| formula | functional | remark | reaction energy (each species adsorbed separately) [eV] |
|---|---|---|---|
| splitting of Ru(CO)₃* into co-products Ru(CO)₂* and CO* on the (0001) face of ruthenium | optB88-vdW//rev-vdW-DF2 | this method puts whole depositions too far uphill | -0.08 |
| CH₂C(C)O + O → CHC(C)O + OH reaction with all species adsorbed on Mo(110) | rev-vdW-DF2 | not checked against measurements | 1.21 |